Computed values

crystal & case & functional & remark & E$_{ads}$ of the reactant (negative if bound) [eV] & energy of the product state with respect to the non-interacting reactants [eV] \\
\hline
α-cristobalite SiO$_2$(101) surface with a coverage of 4.9 F/nm² & etch step (*O)3SiF + CF4(g) → (*O)2SiF2 + *OCF3 (CF4 breaking the Si-O back bond), simulation box with 1.63 nm² in-plane area & HSE06-D3(BJ)//r2SCAN+rVV10 with a ωB97M-V cluster correction & not checked against measurements & -0.16 & 0.56 \\